{"formula": "Bi₂MgTe₄", "sg": "R-3m, no. 166", "xc": "r2SCAN", "density [g/cm³]": 6.70, "energy above competing phases [meV/atom]": 21, "cohesive energy [eV/atom]": 2.66}